DFT results

1. Zr-Ru compound Zr5Ru (space group P4/mmm), substitutional Ti impurity at the Zr site (site 3 of 3), 1 in 20: r²SCAN electronic density of states near the Fermi level (within about 0.4 eV) 1.079 states/eV per atom
2. Ag-Cu compound Ag7Cu (space group P4/mmm): r²SCAN+SOC electronic density of states near the Fermi level (within about 0.4 eV) 0.265 states/eV per atom
3. corundum-type Ti2O3, substitutional C impurity at the O site, 1 in 24: HSE electronic density of states near the Fermi level (within about 0.4 eV) 0.062 states/eV per atom
4. iridium nickel indium carbide Ir2Ni4In2C (space group P4/mmm), neutral vacancy on the C sublattice, 36-atom cell: r²SCAN (remark: doubtful: the average over energy may be far from the value at the Fermi level itself, and can even change the other way) electronic density of states near the Fermi level (within about 0.4 eV) 0.710 states/eV per atom